DFT results

We ran r2SCAN on a (102)-oriented tetragonal Fe₃CrN₄ surface [P-4m2, no. 115] and found that its surface formation energy is 1.46 J/m2.
We ran r2SCAN+rVV10 on a (010)-oriented orthorhombic Mg₃CdSe₄ surface [Pmn2₁, no. 31] (atoms: as cut, against: water) and found that its E_vac − E_VBM (semilocal DFT) is 5.56 eV and its depth of the conduction band minimum below the vacuum level in semilocal DFT is 2.72 eV.
When the (101) surface of Co3AlSi5 [Imm2] (no spin) is calculated with r2SCAN, the surface formation energy is 1.67 J/m2.
When the (0001) surface of Zr5In4C4 [P-3m1] is calculated with r2SCAN, the surface formation energy is 0.16 J/m2.
We ran r2SCAN on monoclinic MgRu₈Ga₂₃ [C2/m, no. 12] and found that its bulk elastic modulus is 119 GPa.
We ran the study of doping limits (r2SCAN+rVV10, against HSE06's band edges) on orthorhombic K₃VS₄ [Pnma, no. 62] and found that its p-type Fermi level limit above E_v is -0.23 eV and its E_CBM − E_pin for n-type doping is -0.58 eV.
When tetragonal Mg₄Cd₃Se₂S₅ [I-4m2, no. 119] is calculated with HSE06, the calculated bandgap is 2.36 eV.
When a (0001)-oriented trigonal Zr₂In₂C surface [P-3m1, no. 164] is calculated with r2SCAN, the work function Φ is 4.11 eV.